{"compound": "K5AgO2S", "space_group": "P4/mmm", "system": "N on the O site", "method": "DD-RSH-CAM", "(+/0) charge transition level above the VBM [eV]": 2.26, "(+/0) charge transition level below the CBM [eV]": 2.43, "(0/−) charge transition level above the VBM [eV]": 4.29, "(0/−) charge transition level below the CBM [eV]": 0.41}
{"compound": "ilmenite-type CuVO3(10-11) slab", "space_group": "R-3", "system": "O-terminated, with Cu beneath", "method": "r2SCAN", "out-of-plane displacement of outer oxygen atoms (positive away from the slab centre) [angstrom]": -0.04}
{"compound": "SrSnSi3O9", "space_group": "P-6c2", "system": "Sr vacancy", "method": "DD-RSH-CAM", "(−/2−) charge transition level above the VBM [eV]": 3.11, "(−/2−) charge transition level below the CBM [eV]": 5.20}
{"compound": "CsNO2", "space_group": "P3121", "system": "F on the O site", "method": "HSE06", "(+/0) charge transition level above the VBM [eV]": 0.78, "(+/0) charge transition level below the CBM [eV]": 3.52}